{"compound": "Y2Au2Hg3", "space_group": "C2/m, monoclinic", "method": "HSE12", "theoretical band gap [eV]": 0.0}
{"compound": "CuCd2InSe4", "space_group": "Cm, monoclinic", "method": "r²SCAN", "theoretical gap between filled and empty levels [eV]": 0.000}
{"compound": "Y4ScCu5", "space_group": "P4/mmm, tetragonal", "method": "HSE12", "density of states within about 0.2 eV of the Fermi level [states/eV per atom]": 0.474}
{"compound": "TiTaNb6", "space_group": "Amm2", "system": "Zr substituting for Nb (site 2 of 4), 1 in 24", "method": "GGA-PBEsol", "substitution energy [eV]": 0.4}
{"compound": "PdNi3GeSi3", "space_group": "R3, rhombohedral", "system": "Pd-site Zn (Zn_{Pd}), 1 of 4 replaced", "method": "r2SCAN+rVV10", "substitution energy [eV]": 2.1}
{"compound": "ordered Sn0.125Ge0.125Si0.75", "space_group": "Amm2, orthorhombic", "system": "Ge-site In (In_{Ge}), 1 of 4 replaced", "method": "PET-MAD-S 1.6 (machine-learned potential)", "substitution energy [eV]": 0.6}
{"compound": "(111)-oriented Hf2Ru6C surface", "space_group": "Fm-3m, cubic", "system": "4.6 Å thick layer", "method": "HSE", "work function [eV]": 4.5}
{"compound": "In5Ga3Te2Se6", "space_group": "P3m1, trigonal", "system": "Te-site I (I_{Te}) (next to 3 In), 1 of 6 replaced", "method": "HSE06+D3(BJ)", "theoretical widest gap near the Fermi level [eV]": 0.783, "theoretical gap between filled and empty levels [eV]": 0.000}
{"compound": "AgC4N3 (silver tricyanomethanide)", "space_group": "Cm, monoclinic", "system": "Ag-site Mg (Mg_{Ag}), 1 of 4 replaced", "method": "rev-vdW-DF2", "remark": "doubtful: it relaxed to a cell whose proportions differ from the given one's by over 8%", "net spin moment of the cell [μB]": 0.332, "largest spin moment on one atom [μB]": 0.039}
{"compound": "CaMg2Ir", "space_group": "Cmcm", "method": "GGA-PBEsol", "elastic Debye temperature [K]": 283.7}
{"compound": "3R-gallium(II) selenide", "system": "Se-site Cr (Cr_{Se}) (site 1 of 2), 1 of 14 replaced", "method": "TASK", "net spin moment of the cell [μB]": 4.001, "largest spin moment on one atom [μB]": 4.179}
{"compound": "HfPd4Te5Se5", "space_group": "P3m1, trigonal", "system": "neutral vacant Se site (Va_{Se}) (site 1 of 5), 45-atom simulation cell", "method": "rev-vdW-DF2", "density of states within about 0.4 eV of the Fermi level [states/eV per atom]": 0.465}